Simulation summary

S$_2$SeSn$_5$Te$_2$ in I4mm, tetragonal, at the lattice parameters of Pb$_5$S$_2$SeTe$_2$ by optB88-vdW -> conduction-band effective mass 0.62 m0
GaInN$_2$ in P-4m2, tetragonal by PBEsol (remark: doubtful: the gap is so narrow that the bands may be inverted) -> conduction-band effective mass 0.05 m0
AlGaP$_2$ in Cm, monoclinic, -1.2% axial strain in the [010] direction by r2SCAN (remark: doubtful: the k-points may have missed a band edge, or a crossing of bands) -> conduction-band effective mass 0.35 m0
AsF$_6$Rb in R-3, rhombohedral, -2.4% axial strain in the [0001] direction by PBE -> conduction-band effective mass 1.09 m0
CrO$_6$W in Cmm2, orthorhombic by PBE (remark: doubtful) -> conduction-band effective mass 1.02 m0
baddeleyite-type O$_2$Ti by PBEsol -> conduction-band effective mass 1.82 m0 [experiment: O2Ti (anatase, I41/amd): electron mass 1 m_e (approximate)]
Al$_4$Cu$_3$LiO$_8$ in C2, monoclinic by PBEsol -> conduction-band effective mass 0.62 m0
O$_2$Si in Fddd, orthorhombic by r2SCAN -> conduction-band effective mass 0.52 m0 [experiment: O2Si (amorphous): electron mass 0.5 m_e (film, tunnelling effective mass, thermally grown thin oxide, Fowler-Nordheim tunnelling)]